Simulation summary

| Formula | Space group | Case | Method | Remark | Result |
|---|---|---|---|---|---|
| Fr2MoAgBr6 | Fm-3m | - | optPBE-vdW | - | Hill-averaged shear modulus GH 10.02 GPa; polycrystalline Young's modulus (Hill) 26.59 GPa; C11 38.07 GPa; C12 19.24 GPa; C44 10.45 GPa; maximum atom-resolved spin moment 2.464 Bohr magnetons |
| Y3CuSi2Al3 | P-62m | in the Y3CuGa2Al3 lattice | GGA-PBEsol | - | phonon-limited in-plane resistivity ρab at 300 K 34.56 μΩ-cm; c-axis resistivity due to electron-phonon scattering at 300 K 55.91 μΩ-cm; λep 0.403; electron mean free path at 300 K 5.644 nm |
| AuNbF6 | Fm-3m | - | LDA | without LO-TO splitting | top zone-centre optical mode 675 cm⁻¹ |
| CuAuSn | F-43m | - | LDA | - | wavenumber of the lowest-lying optical phonon at the Brillouin zone centre (negative if imaginary) 110.3 cm⁻¹ |
| Ta4NbW | C2/m | +1.6% biaxial strain in the (010) plane | r²SCAN+D3(BJ) | - | electronic DOS in a window of about ±0.2 eV centered on the Fermi energy 1.115 states/eV per atom; ΔE vs. the undeformed cell 8.540 meV/atom; mean in-plane stress σ∥ (positive = tensile) 4.686 GPa |
| Ag2CuAsS4 | I-42m | - | HISS | - | mean atomic volume 21 Å³/atom |
| InGa5Al2O12 | P1 | - | GGA-PBEsol | - | bulk modulus 188 GPa |
| Cs2Cd2SPo2 | C2/m | +3% uniaxial strain along [001] | LDA | - | mean atomic volume 37 Å³/atom |
| NbRu2 | P63/mmc | - | HSE06 | doubtful: it includes the strain energy of another functional's geometry | ΔHf 0.1 eV per atom |
| Pd2NiIn4 | R-3m | on the lattice of Pd2NiSn4 | r²SCAN | - | electronic DOS in a window of about ±0.2 eV centered on the Fermi energy 0.493 states/eV per atom |
| HgZn3Se3Te | P3m1 | - | Stillinger-Weber (force field) | - | bulk modulus 67 GPa |
| TiVN | P4/nmm | - | GGA-PBEsol | - | electronic DOS in a window of about ±0.2 eV centered on the Fermi energy 0.464 states/eV per atom; Hill-averaged shear modulus GH 137.2 GPa; polycrystalline Young's modulus (Hill) 346.7 GPa; C11 402.2 GPa; C12 187.3 GPa; C13 143.3 GPa |
| Ge2Zn3O5 | Cm | - | r²SCAN0 | - | computed direct band gap 4.404 eV |
| Sc2InAlN4 | R3m | - | PET-OMat-S (machine-learned potential) | - | C44 102.2 GPa; Voigt-Reuss-Hill Poisson ratio ν_VRH 0.250; polycrystalline longitudinal sound velocity 8.038 km s⁻¹; transverse sound velocity vt of the polycrystalline aggregate 4.641 km s⁻¹; Debye characteristic temperature from elastic data 687.1 K |
| Ca2LaInN | P4/mmm | - | PET-MAD-S 1.6 (machine-learned potential) | without LO-TO splitting | top zone-centre optical mode 282 cm⁻¹ |
| VPtS2Se2 | P3m1 | - | LDA | - | ΔHf -0.6 eV per atom |